DFT results

formula; system; functional; remark; result
amorphous HfO₂ surface with an OH density of 6.7 nm⁻²; "tetraisopropoxohafnium adsorbed on a full inhibitor layer of aniline (bound by aniline + OH* → C6H6N* + H2O; 4.2 per nm²), 1.19 nm² cell"; transition-state theory on optB88-vdW//r2SCAN+rVV10; "not checked against measurements; crowded by its periodic images; one patch of a glass that a learned potential made; with estimated vibrations"; "Arrhenius parameter Ea of molecular desorption at 250 °C 1.27 eV; decadic logarithm of the molecular desorption rate constant in s⁻¹ at 150 °C 4.7; decadic logarithm of the molecular desorption rate constant in s⁻¹ at 250 °C 7.6; decadic logarithm of the molecular desorption rate constant in s⁻¹ at 350 °C 9.6"
clean (0001) surface of ruthenium; "TiI4 adsorbed on a full inhibitor layer of aniline (bound by aniline → C6H6N* + ½ H2; 1.9 per nm²), 1.57 nm² cell"; transition-state theory on optB88-vdW//r2SCAN+rVV10; "not checked against measurements; with estimated vibrations"; "Arrhenius parameter Ea of molecular desorption at 400 °C 2.82 eV; decadic logarithm of the molecular desorption rate constant in s⁻¹ at 250 °C -9.0; decadic logarithm of the molecular desorption rate constant in s⁻¹ at 400 °C -2.9; decadic logarithm of the molecular desorption rate constant in s⁻¹ at 550 °C 0.9"
TiN (100), bare; "bis(acetylacetonato)dicarbonylruthenium adsorbed on a full inhibitor layer of aniline (bound by aniline → C6H6N* + ½ H2; 4.5 per nm²), less one molecule per cell,, 1.78 nm² cell"; transition-state theory on optB88-vdW//r2SCAN+rVV10; "not checked against measurements; with estimated vibrations"; "Arrhenius parameter Ea of molecular desorption at 250 °C 0.94 eV; decadic logarithm of the molecular desorption rate constant in s⁻¹ at 150 °C 7.5; decadic logarithm of the molecular desorption rate constant in s⁻¹ at 250 °C 9.7; decadic logarithm of the molecular desorption rate constant in s⁻¹ at 350 °C 11.1"
amorphous SiO₂ surface with an OH density of 4.1 nm⁻²; "tris(cyclopentadienyl)lanthanum adsorbed on a full inhibitor layer of (dimethylamino)trimethylsilane (bound by SiMe3(NMe2) + H* → SiC3H9* + C2H7N; 2.8 per nm²), less one molecule per cell,, 1.45 nm² cell"; transition-state theory on HSE06-D3(BJ)//r2SCAN+rVV10; "not checked against measurements; one patch of a glass that a learned potential made; the slab has a lower form; with estimated vibrations"; "Arrhenius parameter Ea of molecular desorption at 250 °C 0.92 eV; decadic logarithm of the molecular desorption rate constant in s⁻¹ at 150 °C 6.5; decadic logarithm of the molecular desorption rate constant in s⁻¹ at 250 °C 8.7; decadic logarithm of the molecular desorption rate constant in s⁻¹ at 350 °C 10.1"
a-Al₂O₃ (F coverage: 7.2 nm⁻²); "HfCl4 adsorbed on a full inhibitor layer of aniline (bound by aniline → aniline*; 0.9 per nm²), 1.11 nm² cell"; transition-state theory on rev-vdW-DF2//r2SCAN+rVV10; "not checked against measurements; one patch of a glass that a learned potential made; the slab has a lower form; with estimated vibrations"; "Arrhenius parameter Ea of molecular desorption at 250 °C 1.04 eV; decadic logarithm of the molecular desorption rate constant in s⁻¹ at 150 °C 5.8; decadic logarithm of the molecular desorption rate constant in s⁻¹ at 250 °C 8.1; decadic logarithm of the molecular desorption rate constant in s⁻¹ at 350 °C 9.7"
clean (110) surface of tungsten; "tris(dimethylamino)silane adsorbed on a full inhibitor layer of aniline (bound by aniline → C6H6N* + ½ H2; 2.7 per nm²), 1.48 nm² cell"; transition-state theory on optB88-vdW//r2SCAN+rVV10; "not checked against measurements; with estimated vibrations"; "Arrhenius parameter Ea of molecular desorption at 250 °C 0.88 eV; decadic logarithm of the molecular desorption rate constant in s⁻¹ at 150 °C 7.8; decadic logarithm of the molecular desorption rate constant in s⁻¹ at 250 °C 9.9; decadic logarithm of the molecular desorption rate constant in s⁻¹ at 350 °C 11.2"
clean (110) surface of molybdenum; "MoF6 adsorbed on a full inhibitor layer of 3-hexyne (bound by hexyne → C6H9* + ½ H2; 3.3 per nm²), 1.54 nm² cell"; transition-state theory on optB88-vdW//r2SCAN+rVV10; "not checked against measurements; it binds more strongly between the inhibitors; the adsorbed precursor is ionized, so this holds only at about one per cell; with estimated vibrations"; "Arrhenius parameter Ea of molecular desorption at 400 °C 1.28 eV; decadic logarithm of the molecular desorption rate constant in s⁻¹ at 250 °C 3.0; decadic logarithm of the molecular desorption rate constant in s⁻¹ at 400 °C 5.8; decadic logarithm of the molecular desorption rate constant in s⁻¹ at 550 °C 7.5"
buckled-dimer p(2×2) phase of the clean Si₀.₅Ge₀.₅ (100) face; Si3H8 adsorbed, 1.22 nm² cell; transition-state theory on r2SCAN+rVV10; "not checked against measurements; one random arrangement of the alloy"; "Arrhenius parameter Ea of molecular desorption at 250 °C 0.69 eV; log10 of the prefactor of molecular desorption in s⁻¹ at 250 °C 17.1; decadic logarithm of the molecular desorption rate constant in s⁻¹ at 150 °C 8.8; decadic logarithm of the molecular desorption rate constant in s⁻¹ at 250 °C 10.4; decadic logarithm of the molecular desorption rate constant in s⁻¹ at 350 °C 11.4; decadic logarithm of the molecular desorption rate constant in s⁻¹ at 450 °C 12.2"
disordered RuO2 layer on Ru(0001), with 3.8 OH per nm² (a model of ruthenium's native oxide); "MoCl5 adsorbed on a full inhibitor layer of aniline (bound by aniline + OH* → C6H6N* + H2O; 3.8 per nm²), 1.57 nm² cell"; transition-state theory on rev-vdW-DF2//r2SCAN+rVV10; "not checked against measurements; its electronic state is in doubt; one patch of a glass that a learned potential made; the adsorbed precursor is ionized, so this holds only at about one per cell; with estimated vibrations"; "Arrhenius parameter Ea of molecular desorption at 400 °C 0.74 eV; decadic logarithm of the molecular desorption rate constant in s⁻¹ at 250 °C 9.7; decadic logarithm of the molecular desorption rate constant in s⁻¹ at 400 °C 11.3; decadic logarithm of the molecular desorption rate constant in s⁻¹ at 550 °C 12.3"
clean (100) surface of copper; "bis(ethylcyclopentadienyl)ruthenium adsorbed on a full inhibitor layer of (dimethylamino)trimethylsilane (bound by SiMe3(NMe2) → SiC5H14N* + ½ H2; 2.0 per nm²), less one molecule per cell,, 1.01 nm² cell"; transition-state theory on rev-vdW-DF2//r2SCAN+rVV10; "not checked against measurements; crowded by its periodic images; with estimated vibrations"; "Arrhenius parameter Ea of molecular desorption at 250 °C 0.76 eV; decadic logarithm of the molecular desorption rate constant in s⁻¹ at 150 °C 9.1; decadic logarithm of the molecular desorption rate constant in s⁻¹ at 250 °C 10.9; decadic logarithm of the molecular desorption rate constant in s⁻¹ at 350 °C 12.1"